1. dehydrated surface of amorphous SiO2 bearing strained, exposed Si centers and 1.4 free OH groups per square nanometer, reaction MoOCl4 → MoOCl3* + Cl*, A = 1.45 nm², P = 10 Pa: transition-state theory on HSE06-D3(BJ)//r2SCAN+rVV10 (remark: r2SCAN+rVV10 missed its lab check on sticking probabilities; a higher saddle may lie on the way; an upper limit; no saddle was found; one patch of a glass that a learned potential made; the slab has a lower form) lg of the reactive collision probability at the surface at 250 °C 0.0
2. formation of HfCl3 and HCl from HfCl4 and a free H atom via gas-phase abstraction: transition-state theory with Eckart tunneling on ωB97M-V//ωB97X-D3(BJ) (remark: not checked against measurements; strong spin-orbit coupling is left out) common logarithm of the high-pressure limiting rate coefficient in cm³ molecule⁻¹ s⁻¹ at 100 °C -19.8, common logarithm of the high-pressure limiting rate coefficient in cm³ molecule⁻¹ s⁻¹ at 200 °C -17.6, common logarithm of the high-pressure limiting rate coefficient in cm³ molecule⁻¹ s⁻¹ at 300 °C -16.2, common logarithm of the high-pressure limiting rate coefficient in cm³ molecule⁻¹ s⁻¹ at 400 °C -15.2
3. CCN* dissociation to CN* + C* on MnP-type RhSi(011) (Si termination, b < a < c setting): harmonic transition-state theory on rev-vdW-DF2 (remark: this method missed its lab check on barriers) log10 of the forward rate constant in s⁻¹ at 200 °C -6.9, log10 of the forward rate constant in s⁻¹ at 300 °C -3.5, log10 of the forward rate constant in s⁻¹ at 400 °C -1.0, log10(k_rev/s⁻¹) at 300 °C, per site at unit coverages 1.1
4. alpha-aluminum(III) oxide (R-3c, no. 167), substitutional Se impurity at the O site (SeO): G0W0 from r2SCAN + r2SCAN relaxation energies (remark: the host's gap may be too narrow; not converged with the cell's size; not checked against measurements) (+/0) CTL above the VBM 3.00 eV
5. Si(001)–SiO2 interface model 2, Si atom (bonded to 1 H at 1.55 Å, 1 O at 1.73 Å and 3 Si at 2.40 to 2.52 Å; bonded to the added H; 2.0 Å into the Si from the interface) at interstitial H (charge -1; 2.5 Å into the Si from the interface) in a stack: HSE06 ΔSCF (remark: atoms' shifts narrowly missed their lab check; one small model of the interface; the frozen core made Si's shifts 12% too large in test molecules) Si 2p binding energy shift with respect to the average in the interior of defect-free silicon 0.35 eV
6. the gas-phase reaction Y(NMe2)3 → Y(NMe2)2 + NMe2: PBE0-D3(BJ) Y-N bond length to the leaving ligand in the reactant 2.154 angstrom, total Wiberg-Mayer bond index to the leaving ligand 0.89, relaxed force constant of the bond that breaks 215 N/m, Bader fragment charge of the leaving ligand before dissociation -0.69 e, non-ZPE-corrected dissociation energy to fragments in their unrelaxed geometries 343 kJ/mol
7. diamond cubic elemental silicon, Mn interstitial (Mn_i), net spin moment: 4 μB for charge +1, 3 μB for charge 0: hybrid DFT (HSE06) (remark: such energies were too low in their lab check) vertical luminescence energy for conduction-band electron capture, initial defect charge +1 0.10 eV, vertical absorption energy for exciting an electron from the defect at charge 0 to the conduction band 0.24 eV, vertical emission energy for radiative capture of a hole by the defect in charge state 0 0.90 eV, vertical absorption energy for exciting a valence band electron to the defect at charge +1 1.04 eV
8. W(110) (clean surface), reaction Hf(OtBu)4 → Hf(OtBu)3* + OtBu* (Hf(OtBu)4 = tetrakis(tert-butoxo)hafnium) at a full inhibitor layer of butanal (bound by butanal → C4H7O* + ½ H2; 4.0 per nm²), simulation cell cross-section 1.48 nm²: rev-vdW-DF2//r2SCAN+rVV10 (remark: not checked against measurements; from a constrained structure, not a true saddle) transition-state energy referenced to the reactants at infinite separation 5.10 eV, Ea from the adsorbed state 5.70 eV, transition-state energy difference between the inhibited and uninhibited surfaces (inhibited − uninhibited, each at its best site) 7.34 eV
9. gas-phase EI fragmentation of Ag(allyl) giving [allyl]⁺ + Ag + 2e⁻: r2SCAN-D4//ωB97X-D3(BJ) (remark: not checked against measurements) Eth (thermochemical, 0 K) 9.46 eV
10. the reaction Rh(EtCp)* → Rh* + (EtCp)* on Rh(111): rev-vdW-DF2 (remark: this method missed its lab check; DFT didn't follow the whole path) activation energy from the adsorbed reactant 0.99 eV
11. the reaction SiCl3N(CH3)2* → N(CH3)2* + SiCl3* on Si-terminated NbSi2(10-12): RPBE//rev-vdW-DF2 (remark: the reactant is unbound in this method, so this means little) activation energy from the adsorbed reactant 1.61 eV
12. pristine AlN(10-10) after adsorption of 6.5 HCl/nm², 0.93 nm^2 surface supercell: r2SCAN+rVV10 average Bader charge on added Cl atoms coordinated to 1 Al -0.82 e, average Cl–Al distance for added Cl with 1 bonded Al neighbours 2.115 angstrom